- freestanding (011)-oriented HfO2 thin film 8 cation layers thick, cut from the ferroelectric orthorhombic Pca2_1 phase, polar axis c, with 3 HF taken up on each face per 37 Å² cell: r²SCAN+rVV10 (remark: not checked against measurements; sensitive to the arrangement of H) vacuum level of the positively polarized surface relative to the negatively polarized surface -1.75 eV
- freestanding (001)-oriented ZrO2 thin film 6 cation layers thick, cut from the ferroelectric orthorhombic Pca2_1 phase, polar axis c, with 2 HCl taken up on each face per 27 Å² cell, faces named by its polarization as cut: HSE06 on r²SCAN+rVV10 geometries (remark: not checked against measurements; the film left that phase as it relaxed, and what it became depends on the search; sensitive to the arrangement of H) vacuum level of the positively polarized surface relative to the negatively polarized surface -0.01 eV